Computed values

- Ti₃Pt₃GeSi₂ (Imm2, orthorhombic), Vac_Ge⁰ center, relative to the pure elements, supercell of 36 atoms: BEEF-vdW (remark: doubtful: it includes the strain energy of another functional's geometry) ΔEf 3.49 eV
- Au₉Ag₂Sn (P4/mmm, tetragonal), Sn_Ag⁰ center, relative to the pure elements, supercell of 24 atoms: DFT-r2SCAN (remark: doubtful) ΔEf 0.29 eV
- MgRh₂Ga₄ (P4₂/mnm, tetragonal), Vac_Rh⁰ center, relative to the pure elements, supercell of 28 atoms: DFT (LDA) (remark: doubtful: it includes the strain energy of another functional's geometry) ΔEf 2.17 eV
- CsCr₅Se₈ (C2/m, monoclinic), Vac_Se⁰ center (site 4 of 4), relative to the pure elements, supercell of 28 atoms: SevenNet-0 (machine-learned potential) ΔEf 1.91 eV